According to DD-PBE0 on HSE06 geometries, the Ti_Si-Be_Si associate in 4H-silicon carbide (4H polytype, charge -1, spin 1/2, on the hexagonal site of Si and the quasi-cubic site of Si, about C1 symmetry) has an integrated spin density summed over all Be sites of 0.05 electrons, an integrated spin density summed over all C sites of 0.88 electrons, an integrated spin density summed over all Si sites of 0.05 electrons and an integrated spin density summed over all Ti sites of 0.02 electrons.